Simulation summary

crystal & symmetry & case & functional & result \\
\hline
GdYIr3Ga intermetallic & R3m, no. 160 & - & PBEsol+U & net magnetic moment μ 1.2 μB/atom \\
barium strontium ruthenium sulfide Ba2SrRuS6 & I4/m, no. 87 & - & r2SCAN meta-GGA & net magnetic moment μ 0.0 μB/atom \\
Ba4SSe3 & R-3m & - & GGA-PBEsol & static relative permittivity 14 \\
Ti2IrAg intermetallic & P4/mmm, no. 123 & - & r2SCAN+D3(BJ)+SOC & average volume per atom 16 Å^3/atom \\
calcium oxide CaO3 & Aea2, no. 41 & - & r2SCAN meta-GGA & distance from Ca to its farthest first-shell neighbor 3.045 Å \\
Pt5Ag3 intermetallic & Cmmm, no. 65 & - & HSE06 hybrid DFT & DOS near EF (about ±0.2 eV) 0.601 states/eV per atom \\
Al2InBP4 & R3m, no. 160 & at a pressure of 4 GPa & r2SCAN meta-GGA & average volume per atom 19 Å^3/atom \\
AgCd2AlTe4 & I-42m & -1.5% biaxial strain in the (001) plane & r2SCAN meta-GGA & average volume per atom 33 Å^3/atom \\